crystal & symmetry & functional & result & experimental value \\
\hline
C$_6$H$_8$Cl$_2$N$_2$O$_2$Zn & Pc & DFT-HSE06 & calculated E$_g$^dir 5.84 eV; calculated E$_{gap}$ with SO coupling 5.84 eV & - \\
Sr$_2$Zn$_3$GaGe$_4$ & P-4m2 & DFT-r2SCAN & Sr 4d PDOS at E$_F$ (states/eV/Sr atom) 0.11; Zn 3d PDOS at E$_F$ (states/eV/Zn atom) 0.009; Ga 4s PDOS at E$_F$ (states/eV/Ga atom) 0.063; Ga 4p PDOS at E$_F$ (states/eV/Ga atom) 0.071; Ge 4s PDOS at E$_F$ (states/eV/Ge atom) 0.034; Ge 4p PDOS at E$_F$ (states/eV/Ge atom) 0.22 & - \\
Na3Nd2ErTe6 & C2/m & r2SCAN+rVV10 & electron effective mass m$_n$* (density of states) 1.2 m₀; effective density of states for electrons at room temperature 3.4e+19 cm^-3; energy separation to the next conduction band 0.25 eV; hole effective mass 0.57 m₀; hole DOS mass m$_{dh}$ 1.1 m₀; effective density of states in the valence band at room temperature 2.8e+19 cm^-3 & - \\
HfS$_2$ & R-3m & r2SCAN+rVV10 & G-modulus 21.2 GPa; Young's modulus of elasticity 53.6 GPa; ν 0.26; D$_{calc}$ 5.87 g/cm³; modulus of hydrostatic compression 27.8 GPa; A^U 13 & HfS2 (P-3m1): density = 6.03 g/cm³, bulk modulus = 31.9 GPa \\
Ba3Bi2O & Cmcm & r2SCAN+rVV10 & ε$_2$ at 0.5 eV excluding the intraband (Drude) term 9.9; ε$_2$ at 0.75 eV excluding the intraband (Drude) term 3.9; ε$_2$ at 1 eV excluding the intraband (Drude) term 2.9; ε$_2$ at 1.25 eV excluding the intraband (Drude) term 2.3; ε$_2$ at 1.5 eV excluding the intraband (Drude) term 2.2; ε$_2$ at 2 eV excluding the intraband (Drude) term 2.3 & - \\
MoFeRh$_2$ & I4/mmm & DFT-r2SCAN & nearest-neighbour Fe–Rh distance 2.68 Å; nearest-neighbour Mo–Rh distance 2.68 Å & - \\
Hf$_5$Cu$_3$ & P4/mmm & DFT-r2SCAN & G-modulus 55.4 GPa; Young's modulus of elasticity 145 GPa; ν 0.31; D$_{calc}$ 12.4 g/cm³; modulus of hydrostatic compression 126 GPa; A^U 0.33 & - \\
Y$_6$Ag$_5$Sn & Immm & DFT-r2SCAN & G-modulus 28.2 GPa; Young's modulus of elasticity 74.7 GPa; ν 0.32; D$_{calc}$ 6.76 g/cm³; modulus of hydrostatic compression 70.8 GPa; A^U 0.45 & - \\
Th$_2$N$_2$S & P-3m1 & DFT-r2SCAN & Pugh ratio (K/G) 1.97; longitudinal speed of sound 4.92 km/s; shear wave velocity 2.71 km/s; Debye-averaged speed of sound 3.02 km/s; Debye temp. 334 K; theoretical minimum κ$_L$ 0.80 W m-1 K-1 & - \\
MnFe$_3$Rh$_{12}$ & P4/mmm & DFT-r2SCAN & second-order elastic constant C$_{11}$ 328 GPa; second-order elastic constant C$_{12}$ 190 GPa; second-order elastic constant C$_{13}$ 189 GPa; second-order elastic constant C$_{33}$ 331 GPa; second-order elastic constant C$_{44}$ 160 GPa; second-order elastic constant C$_{66}$ 165 GPa & - \\
PtRhTe4 & P2/m & r2SCAN+rVV10 & nearest-neighbour Rh–Te distance 2.64 Å; nearest-neighbour Pt–Te distance 2.69 Å & - \\
K$_2$ReCl$_4$F$_2$ & I4/mmm & r2SCAN+rVV10 & Néel temperature T$_N$ 15 K; magnetic transition temperature from mean-field theory (MFT) 36 K; paramagnetic Curie temperature θ$_p$ -51 K; energy span of the magnon dispersion 7.5 meV; fastest spin-wave speed 5.5 km/s & - \\
Na$_2$PuZrTe$_4$ & P2/m & DFT-HSE06 & calculated band gap 0.00 eV & - \\
RbNa6BiO6 & R-3m & DFT-r2SCAN & V/N 14.7 Å3/atom & - \\
ZrCo$_2$Ga$_5$ & I4/mmm & DFT-r2SCAN & electric field gradient V$_{zz}$ at Zr 1.55 ×10²¹ V/m²; Zr-site field-gradient asymmetry parameter 0.00; modulus of the zirconium nuclear quadrupole coupling e²Qq/h 6.59 MHz; highest ν$_{NQR}$(Zr) 1.98 MHz; electric field gradient V$_{zz}$ at Co -1.77 ×10²¹ V/m²; Co-site field-gradient asymmetry parameter 0.00 & - \\
SrRhO$_2$ & Cmcm & DFT-r2SCAN & spontaneous magnetization 0.069 T; spin polarization at the Fermi level -65 % & - \\
Li$_3$Y(BO$_3$)$_2$ & P2$_1$/c & DFT-r2SCAN & G-modulus 44.9 GPa; Young's modulus of elasticity 115 GPa; ν 0.28; D$_{calc}$ 3.08 g/cm³; modulus of hydrostatic compression 87.1 GPa; A^U 0.36 & - \\
Zr3ON & R-3 & DFT-r2SCAN & electronic density of states at the Fermi level N(E$_F$) 0.50 per eV per atom & - \\
TaRu$_2$Rh & P4/mmm & DFT-r2SCAN & resistivity–mean free path product along the worst axis 6.22 ×10⁻¹⁶ Ω m² & - \\
LaNiRhSb$_2$ & P4/nmm & DFT-r2SCAN & mean atoms-in-molecules (AIM) basin volume for La 22.1 Å^3; mean atoms-in-molecules (AIM) basin volume for Ni 15.3 Å^3; mean atoms-in-molecules (AIM) basin volume for Rh 20.3 Å^3; mean atoms-in-molecules (AIM) basin volume for Sb 23.4 Å^3 & - \\
Sm(IO$_3$)$_3$ & P2$_1$/c & DFT-r2SCAN & occupation n_5d per Sm atom 1.2; Sm 5d-band center vs. VBM (occupied states) -3.18 eV; occupation n_5p per I atom 2.2; I 5p-band center vs. VBM (occupied states) -4.81 eV; occupation n_2p per O atom 4.9; O 2p-band center vs. VBM (occupied states) -2.04 eV & - \\
Ca$_3$Cu$_2$Si$_4$O$_{14}$ & C2/c & DFT-r2SCAN & V/N 11.7 Å3/atom & - \\
SrAgF$_4$ & I4/mcm & DFT-r2SCAN & Pugh ratio (K/G) 2.52; longitudinal speed of sound 4.59 km/s; shear wave velocity 2.34 km/s; Debye-averaged speed of sound 2.62 km/s; Debye temp. 314 K; theoretical minimum κ$_L$ 0.83 W m-1 K-1 & - \\
LuPdAl & P-62m & DFT-r2SCAN & B$_0$ 111 GPa & - \\